First-principles data

compound, system, method, remark, mean electrostatic potential at layer 2's atoms minus layer 1's (from the bottom) [mV], mean electrostatic potential at layer 3's atoms minus layer 2's (from the bottom) [mV], mean electrostatic potential at layer 4's atoms minus layer 3's (from the bottom) [mV], mean electrostatic potential at layer 5's atoms minus layer 4's (from the bottom) [mV], mean electrostatic potential at layer 6's atoms minus layer 5's (from the bottom) [mV]
6-layer stack of BN in Ab Ca Bc Ca Ab Bc stacking, "stacking order: bottom → top, anions: uppercase", HSE06 on r2SCAN+rVV10 geometries, not checked against measurements, -90.2, -113.3, 115.5, 116.2, 90.9
a 6-layer stack of WSe2 in AbA BcB CaC BcB CaC BcB stacking, "sites lettered from the bottom, anions in capitals", optB86b-vdW, not checked against measurements, -41.0, -49.0, 47.7, -47.8, 39.2